Calculated properties

Mg3Ir (space group P6_3/mmc) (+4.5% biaxial strain in the (0001) plane) was studied in r²SCAN, where its N(E) within ~0.2 eV of E_F equals 0.371 states/eV per atom.
Within GGA-PBE, AuCu3-type YSn3 (space group Pm-3m) is found to have a N(E) within ~0.2 eV of E_F of 0.564 states/eV per atom, a shear modulus (VRH average) of 16.19 GPa, a VRH-averaged elastic modulus E of 44.37 GPa, a C11 of 67.41 GPa, a C12 of 51.94 GPa and a C44 of 26.41 GPa.
Within r²SCAN, TiTaSi2 (space group P-6m2) is found to have a N(E) within ~0.2 eV of E_F of 0.395 states/eV per atom and a mean Fermi speed of 7.025 10⁵ m/s.
Within r²SCAN, Ti3Ru2Al3 (space group Pmm2) (-1.6% uniaxial strain along [100]) is found to have a N(E) within ~0.2 eV of E_F of 0.635 states/eV per atom, a near-E_F spin polarization of 1.90 % and a largest local magnetic moment (spin contribution) of 0.745 μ_B.
HfTiSi2 (space group P21/m) (+2.4% biaxial strain in the (001) plane, other dimensions held) was studied in WC, where its N(E) within ~0.2 eV of E_F equals 0.299 states/eV per atom.
Within DFT-LDA, Si4CGe3 (space group Amm2) (-0.5% uniaxial strain along [010]) is found to have a N(E) within ~0.2 eV of E_F of 0.103 states/eV per atom.
Within rSCAN, Y2Co2O3S3 (space group P-4m2) is found to have a N(E) within ~0.2 eV of E_F of 0.515 states/eV per atom, a near-E_F spin polarization of -43.84 % and a largest local magnetic moment (spin contribution) of 0.838 μ_B.
A 2D sheet of WMo2ReS8 was studied in RPBE, where its N(E) within ~0.2 eV of E_F equals 0.369 states/eV per atom.
Mn2CuAl (space group Pmmm) (+2.25% shear strain between [010] and [100]) was studied in PBE+rVV10L, where its N(E) within ~0.2 eV of E_F equals 0.794 states/eV per atom, its mean Fermi speed equals 3.175 10⁵ m/s, its near-E_F spin polarization equals -35.40 % and its largest local magnetic moment (spin contribution) equals 2.640 μ_B.
Within WC, Ni6InAs (space group P4/mmm) (remark: doubtful) is found to have a N(E) within ~0.2 eV of E_F of 0.591 states/eV per atom.
Within r²SCAN, C54 TiGe2 (space group Fddd) (-2.25% biaxial strain in the (001) plane, other dimensions held) is found to have a N(E) within ~0.2 eV of E_F of 0.336 states/eV per atom, an E_strain of 14.71 meV/atom and a half-trace of the in-plane stress tensor (compression negative) of -6.692 GPa.
Nb3Sb (space group Pm-3n) (+2% uniaxial strain along [110]) was studied in RPBE (remark: doubtful), where its N(E) within ~0.2 eV of E_F equals 0.483 states/eV per atom.
Within r²SCAN, HfTiVN3 (space group I4mm) (+1.2% biaxial strain in the (001) plane) is found to have a N(E) within ~0.2 eV of E_F of 0.529 states/eV per atom, an E_strain of 6.297 meV/atom and a half-trace of the in-plane stress tensor (compression negative) of 7.811 GPa.
CaNi4PbSi2 (space group P-6m2) was studied in GGA-PBEsol, where its N(E) within ~0.2 eV of E_F equals 0.662 states/eV per atom.
Within r²SCAN+rVV10, Ta2Nb2VC5 (space group Imm2) is found to have a N(E) within ~0.2 eV of E_F of 0.397 states/eV per atom.
Within GGA-PBE, PtCuTe2 (space group P4/mmm) is found to have a N(E) within ~0.2 eV of E_F of 0.569 states/eV per atom and a mean Fermi speed of 8.554 10⁵ m/s.